Simulation summary

We ran r2SCAN on 119Sn Mössbauer spectroscopy of SnInNi₂Ba (P4/nmm, #129) and found that its δIS (Sn, rel. to CaSnO₃ or SnO₂) is 1.85 mm/s, its QS(Sn) is -0.07 mm/s, its tin electric field gradient (Vzz) is 0.88 ×10²¹ V/m² and its electric field gradient asymmetry η at the tin nucleus is 0.00. We ran r2SCAN on Pd4Au5 (Immm) and found that its mean Bader effective charge QB of Pd is 0.06 e and its mean Bader effective charge QB of Au is -0.05 e. When Co₁₂Zr₂P₇ (P-6, #174) is calculated with r2SCAN, the average volume of zirconium atoms by Bader partitioning is 12.5 Å^3, the average volume of cobalt atoms by Bader partitioning is 10.1 Å^3 and the average volume of phosphorus atoms by Bader partitioning is 13.4 Å^3. We ran r2SCAN+rVV10 on 237Np Mössbauer spectroscopy of NpAgFrSe₃ (Cmcm, #63) and found that its Np isomer shift relative to NpAl₂ is 4 mm/s. When Se₂S (P1, #1) is calculated with r2SCAN+rVV10, the compression modulus is 11 GPa. When Ga₄Ag₄Ca₃ (Immm, #71) is calculated with r2SCAN, the average volume of calcium atoms by Bader partitioning is 14.4 Å^3, the average volume of silver atoms by Bader partitioning is 24.8 Å^3 and the average volume of gallium atoms by Bader partitioning is 23.4 Å^3. We ran r2SCAN+U on Am₃Fe₄SrO₁₂ (Pm, #6) and found that its unscreened plasma frequency is 0.43 eV, its r.m.s. Fermi speed is 0.40 ×10⁵ m/s, its ρ0 × λ is 123 ×10⁻¹⁶ Ω m², its smallest principal plasma frequency is 0.21 eV, its largest principal value of ωp is 0.67 eV and its ρ0λ along the best axis is 54.5 ×10⁻¹⁶ Ω m². When Mo3Rh5 (Cmmm) is calculated with r2SCAN, the mean atomic volume is 14.3 Å^3/atom.